DFT results

complex of H with a Ge dangling bond (three Ge neighbors) in the vicinity of the Ge(001)/GeO₂ interface, z = 1.4 Å into Ge, with z = 0 at interface 2 by HSE (remark: one site in one model) -> spin-only total magnetic moment of the supercell, charge state 0 0.00 Bohr magnetons